* H-terminated Si(100)-(2×1) (one H per dimer atom), one impact of a neutral 50 eV Ar atom, incident at 55° from the normal, on a line that passes 1.07 Å from H 1.4 Å above the top and 1.85 Å from Si at the top, slab at 0 K: DFT (r2SCAN) (remark: not checked against measurements; a longer run might end differently; one trajectory, not a mean) net energy change of the relaxed slab plus any departed species at rest, relative to the pristine slab and the free projectile 10.05 eV